Within ωB97X-D3(BJ), gaseous Hf(OMe)4(NMe3) (name: tetramethoxo(trimethylamine)hafnium) is found to have a Hirshfeld charge on the Hf atom of 0.77 e, a least positive Hirshfeld charge on one methoxo ligand of -0.25 e, a most positive Hirshfeld charge on one methoxo ligand of -0.23 e and a Hirshfeld charge on the trimethylamine ligand of 0.22 e.